Computed values

r2SCAN+rVV10 run on iPrOH adsorbed on bare monoclinic HfO2(-111), coverage 0.76 per nm², intact finished: adsorbate net charge from Bader analysis = 0.00 e, vacuum level shift ΔE_vac due to adsorption = -0.53 eV
rev-vdW-DF2 run on cyclo[C(CHCH2)CCHCHCH] adsorbed on Ru(10-15) finished: q_ads (Bader) = -0.87 e, adsorption-induced work function shift Δφ for a surface area of 1.35 nm² per adsorbate = -0.53 eV, highest harmonic wavenumber of the adsorbate = 3080 cm-1
rev-vdW-DF2 run on c-CH₂CH₂CHCHCH/Ir(211) finished: q_ads (Bader) = -0.04 e, adsorption-induced work function shift Δφ for a surface area of 1.09 nm² per adsorbate = -0.85 eV, highest harmonic wavenumber of the adsorbate = 3098 cm-1
rev-vdW-DF2 run on RhCl(PF₃) adsorbed on Rh(111) with an N precoverage of 6.0 nm⁻², 1.01 nm² cell (remark: the layer has a lower arrangement that the search missed) finished: q_ads (Bader) = 0.13 e, change in surface work function after adsorption = -0.19 eV, highest harmonic wavenumber of the adsorbate = 848 cm-1
rev-vdW-DF2 run on atomic Si coadsorbed with 10.7 preadsorbed F atoms per nm² on Mo(110), 1.12 nm² cell (remark: the layer rearranges into a higher form than its reference, and a lower one may exist; the layer has a lower arrangement that the search missed) finished: q_ads (Bader) = -0.18 e, change in surface work function after adsorption = 0.32 eV, highest harmonic wavenumber of the adsorbate = 325 cm-1
rev-vdW-DF2 run on SiCl₃ on Si-terminated tetragonal MoSi₂(112) (remark: some starts fell apart, so it may be short-lived) finished: q_ads (Bader) = -0.30 e, adsorption-induced work function shift Δφ for a surface area of 1.24 nm² per adsorbate = 0.45 eV, highest harmonic wavenumber of the adsorbate = 539 cm-1
rev-vdW-DF2 run on dmap adsorbed on Ni/Si-terminated NiSi(010) (axes b < a < c), dmap: 1-dimethylamino-2-propoxide finished: q_ads (Bader) = -0.83 e, adsorption-induced work function shift Δφ for a surface area of 1.16 nm² per adsorbate = -1.39 eV, highest harmonic wavenumber of the adsorbate = 3047 cm-1
r2SCAN+rVV10 run on SiMe3(NEt2) adsorbed on Si(100)-(2×1), with one Cl on each dimer atom, coverage 0.85 per nm², intact (remark: the gap nearly closes, so it's sensitive to the cell and method) finished: adsorbate net charge from Bader analysis = 0.02 e, vacuum level shift ΔE_vac due to adsorption = -0.08 eV